[HSE06+D3(BJ)] ZrSn2S6 (P-3m1), on the lattice of ZrSn2Se6: calculated lowest direct bandgap = 2.368 eV
[HSE06] AgAlGeS4 (I-4, no. 82), +1% strain applied along the [001] axis: calculated lowest direct bandgap = 3.435 eV, hole conductivity effective mass (directional harmonic mean) = 1.300 m0, median ħω of optical transitions = 6.895 eV